Crystal	Symmetry	Theory	Density [g/cm3]	E_hull (compound itself excluded from the hull) [meV/atom]	Cohesive energy of the solid [eV atom⁻¹]	Fermi-level density of states [per eV per atom]
Ba4AgAsSe2	No. 123	r²SCAN+rVV10	5.01	154	4.08	0.10